DFT results

* C₂₀H₂₂N₄O₆S₂ (P1̄, triclinic): r2SCAN+rVV10 elastic constant C45 2.6 GPa, elastic constant C46 0.4 GPa, elastic constant C56 2.8 GPa
* Sc6CN2 (C2/m): r²SCAN elastic constant C11 144 GPa, elastic constant C12 57.6 GPa, elastic constant C13 84.5 GPa, elastic constant C22 242 GPa, elastic constant C23 34.9 GPa, elastic constant C33 178 GPa
* Mn(SeO₄)₂ (C2/m, monoclinic): r2SCAN+rVV10 elastic constant C44 5.9 GPa, elastic constant C55 18.5 GPa, elastic constant C66 9.4 GPa, elastic constant C15 0.3 GPa, elastic constant C25 -1.4 GPa, elastic constant C35 -10.2 GPa
* double perovskite Sr₂SmSbO₆: r²SCAN elastic constant C44 71.7 GPa, elastic constant C55 62.2 GPa, elastic constant C66 87.6 GPa, elastic constant C15 -0.9 GPa, elastic constant C25 8.3 GPa, elastic constant C35 -9.8 GPa